Calculated properties

amorphous In-Ga-Zn oxide (In:Ga:Zn = 10:1:1), O atom (bonded to 3 In and 1 Ga; 3.09 Å from the defect) at interstitial H (charge +1; as a hydroxyl; nearest metals In at 2.5 Å, In at 2.6 Å, Zn at 2.8 Å, In at 3.1 Å and Ga at 3.3 Å) by r²SCAN (remark: such values missed their lab check; a learned potential made the glass; the sign means little, as η is near 1) → quadrupole coupling C_Q of ¹⁷O 2.33 MHz, field-gradient asymmetry η 0.90
amorphous In-Zn-O with In:Zn = 1:3, O atom (bonded to 2 In and 2 Zn at 1.98 to 2.30 Å), melt-quench model no. 3, without defects by HSE06 on r2SCAN geometries (remark: such values missed their lab check; a learned potential made the glass) → quadrupole coupling C_Q of ¹⁷O -2.74 MHz
amorphous mixed oxide of indium, gallium and zinc in the atomic proportions 5:1:3, O atom (bonded to 3 In and 1 Zn at 1.96 to 2.28 Å), melt-quench model no. 1, without defects by r2SCAN with semicore states (remark: such values missed their lab check; a learned potential made the glass) → quadrupole coupling C_Q of ¹⁷O -2.10 MHz
amorphous InGaZnO4 generated with a cooling rate of 270 K/ps, O atom (bonded to 1 In, 1 Ga and 2 Zn; 3.00 Å from the defect) at an O vacancy (charge 0; the missing O was bonded to 2 In and 1 Zn; nearest metals Zn at 1.7 Å, In at 1.9 Å, In at 2.4 Å, Zn at 2.9 Å and Zn at 3.1 Å) by HSE06 on r2SCAN geometries (remark: such values missed their lab check; a learned potential made the glass; the sign means little, as η is near 1) → quadrupole coupling C_Q of ¹⁷O -2.26 MHz
amorphous In-Zn-O with In:Zn = 1:1, O atom (bonded to 1 In and 3 Zn at 1.91 to 2.34 Å), melt-quench model no. 1, without defects by r²SCAN (remark: such values missed their lab check; a learned potential made the glass) → quadrupole coupling C_Q of ¹⁷O 3.23 MHz, field-gradient asymmetry η 0.35
amorphous In-Ga-Zn oxide (In:Ga:Zn = 2:1:2), O atom (bonded to 3 In; 2.78 Å from the defect) at interstitial H (charge -1; as a hydroxyl; nearest metals Zn at 2.4 Å, Ga at 2.5 Å, Ga at 2.6 Å, In at 2.8 Å and Ga at 2.8 Å) by r²SCAN (remark: such values missed their lab check; a learned potential made the glass; the structure isn't a minimum in HSE06; it may ionize in a larger cell; metals trap two of the electrons, and in HSE06 such forms are almost never as stable as charge +1; includes a lasting rearrangement of the glass) → quadrupole coupling C_Q of ¹⁷O 5.29 MHz, field-gradient asymmetry η 0.18
amorphous mixed oxide of indium, gallium and zinc in the atomic proportions 1:1:2, O atom (bonded to 2 In, 1 Ga and 1 Zn at 1.87 to 2.31 Å), melt-quench model no. 6, without defects by r²SCAN (remark: such values missed their lab check; a learned potential made the glass) → quadrupole coupling C_Q of ¹⁷O 3.31 MHz, field-gradient asymmetry η 0.30
amorphous In-Zn-O with In:Zn = 1:5, O atom (bonded to 4 Zn; 2.22 Å from the defect) at an O vacancy holding one H (charge +1; as H on metal; the missing O was bonded to 4 Zn; nearest metals Zn at 1.9 Å, Zn at 2.0 Å, Zn at 2.0 Å, Zn at 2.8 Å and Zn at 3.1 Å) by r²SCAN (remark: such values missed their lab check; a learned potential made the glass) → quadrupole coupling C_Q of ¹⁷O -2.16 MHz, field-gradient asymmetry η 0.69
amorphous In-Ga-Zn oxide (In:Ga:Zn = 1:2:1), O atom (bonded to 2 In and 2 Zn; 3.65 Å from the defect) at an O vacancy (charge +2; the missing O was bonded to 1 In, 1 Ga and 1 Zn; nearest metals Zn at 2.1 Å, Ga at 2.7 Å, In at 2.9 Å, Zn at 3.4 Å and Ga at 3.5 Å) by r²SCAN (remark: such values missed their lab check; a learned potential made the glass; includes a lasting rearrangement of the glass) → quadrupole coupling C_Q of ¹⁷O 1.38 MHz, field-gradient asymmetry η 0.70
amorphous mixed oxide of indium, gallium and zinc in the atomic proportions 2:1:1, O atom (bonded to 1 In and 2 Ga at 1.88 to 2.15 Å), melt-quench model no. 5, without defects by r2SCAN with semicore states (remark: such values missed their lab check; a learned potential made the glass) → quadrupole coupling C_Q of ¹⁷O 4.40 MHz
amorphous Ga-Zn oxide (Ga:Zn = 5:1), O atom (bonded to 2 Ga and 1 Zn; 3.06 Å from the defect) at an O vacancy holding one H (charge -1; as H on metal; the missing O was bonded to 3 Ga; nearest metals Ga at 1.5 Å, Ga at 1.7 Å, Ga at 1.9 Å, Ga at 3.3 Å and Ga at 3.5 Å) by LAK on r2SCAN geometries (remark: such values missed their lab check; a learned potential made the glass; metals trap two of the electrons, and in HSE06 such forms are almost never as stable as charge +1) → quadrupole coupling C_Q of ¹⁷O 4.76 MHz
amorphous mixed oxide of indium, gallium and zinc in the atomic proportions 2:3:1, O atom (bonded to 2 In and 1 Zn; 3.75 Å from the defect) at interstitial H (charge -1; as a hydroxyl; nearest metals Ga at 2.5 Å, In at 2.5 Å, Ga at 2.6 Å, Ga at 3.0 Å and Ga at 3.0 Å) by LAK on r2SCAN geometries (remark: such values missed their lab check; a learned potential made the glass; it may ionize in a larger cell; metals trap two of the electrons, and in HSE06 such forms are almost never as stable as charge +1) → quadrupole coupling C_Q of ¹⁷O 2.93 MHz
amorphous mixed oxide of indium, gallium and zinc in the atomic proportions 4:1:1, O atom (bonded to 3 In and 1 Zn; 2.86 Å from the defect) at interstitial H (charge -1; as H on metal; nearest metals In at 1.9 Å, In at 2.1 Å, In at 2.9 Å, In at 3.0 Å and Zn at 3.4 Å) by LAK on r2SCAN geometries (remark: such values missed their lab check; a learned potential made the glass; usually not the lowest form at this charge) → quadrupole coupling C_Q of ¹⁷O 2.34 MHz
amorphous In-Ga-O with In:Ga = 1:1, O atom (bonded to 2 In and 1 Ga; 2.92 Å from the defect) at an O vacancy holding one H (charge -1; as H on metal; the missing O was bonded to 4 In; nearest metals In at 2.1 Å, In at 2.3 Å, In at 2.3 Å, In at 2.6 Å and Ga at 3.1 Å) by HSE06 on r2SCAN geometries (remark: such values missed their lab check; a learned potential made the glass; it may ionize in a larger cell; metals trap two of the electrons, and in HSE06 such forms are almost never as stable as charge +1; the sign means little, as η is near 1) → quadrupole coupling C_Q of ¹⁷O -3.32 MHz
amorphous mixed oxide of indium, gallium and zinc in the atomic proportions 4:2:3, O atom (bonded to 3 In and 1 Ga; 3.34 Å from the defect) at an O vacancy holding one H (charge +1; as H on metal; the missing O was bonded to 3 In and 1 Zn; nearest metals In at 2.1 Å, In at 2.3 Å, Zn at 2.4 Å, In at 2.7 Å and Zn at 3.1 Å) by LAK on r2SCAN geometries (remark: such values missed their lab check; a learned potential made the glass) → quadrupole coupling C_Q of ¹⁷O 3.07 MHz
amorphous mixed oxide of indium, gallium and zinc in the atomic proportions 3:1:2, O atom (neighbours Ga at 1.88 Å (which has 5 O), In at 2.15 Å (6 O), In at 2.18 Å (5 O); 3.52 Å from the defect) at interstitial H (charge -1; as H on metal; nearest metals Zn at 1.8 Å, In at 1.9 Å, Zn at 2.5 Å, In at 2.7 Å and Ga at 3.3 Å) by HSE06 on r2SCAN geometries (remark: such values missed their lab check; a learned potential made the glass; usually not the lowest form at this charge; includes a lasting rearrangement of the glass) → quadrupole coupling C_Q of ¹⁷O 4.55 MHz, field-gradient asymmetry η 0.78